Calculated properties

With r2SCAN meta-GGA, we obtain for Li3Sc(BO3)2 in P21/c an electrons per atom (filled shells, Sc 3d) of 1.2, a band centre from the valence band top (filled shells, Sc 3d) of -3.01 eV, an electrons per atom (filled shells, B 2p) of 1.0, a band centre from the valence band top (filled shells, B 2p) of -4.18 eV, an electrons per atom (filled shells, O 2p) of 5.1 and a band centre from the valence band top (filled shells, O 2p) of -2.45 eV.